Computed values

Within r2SCAN+D4, SbSc$_{4}$Te$_{3}$ (I4/mmm, No. 139) is found to have an incompressibility of 69 GPa.
Within DFT-HSE06, CsHgI3 (C2/m) is found to have a theoretical minimum direct energy gap of 2.78 eV.
Within DFT-r2SCAN, hafnium digermanide (Cmcm, No. 63) is found to have a crystallographic density D$_{x}$ of 10.07 g/cm^3, a decomposition energy (negative if stable) of -20 meV per atom, an energy of cohesion of 5.19 eV/atom and a total density of states (TDOS) at E$_{F}$ of 0.26 per eV per atom.
ZnInSbTe (R3m) was studied in strained cells' stresses (r2SCAN+rVV10), where its longitudinal modulus C$_{L}$ as entered in AMSET equals 77 GPa.
Within r2SCAN, from the optical spectrum, B$_{2}$Co$_{2}$N$_{3}$Y$_{3}$ (I4/mmm, No. 139) is found to have a free-carrier plasma energy of 2.47 eV.
Y2N (R-3m) was studied in DFT-r2SCAN, where its volume equals 21.1 A^3/atom.
Pb$_{3}$Se$_{24}$Tb$_{14}$ (C2, No. 5) was studied in r2SCAN+rVV10, where its incompressibility equals 66 GPa.
Within Boltzmann equation in r2SCAN+U, AlBFe$_{2}$O$_{5}$ (Pbam, No. 55) (remark: without scattering by spins) is found to have a ratio of maximum to minimum directional lattice thermal conductivity at 600 K from the Boltzmann transport equation with r2SCAN+U of 2.08, a smallest principal value of the lattice thermal conductivity tensor at 600 K from the Boltzmann transport equation with r²SCAN+U of 3.40 W/(m K) and a κ$_{l}$,avg at T = 600 K from r²SCAN+U of 4.66 W/(m K).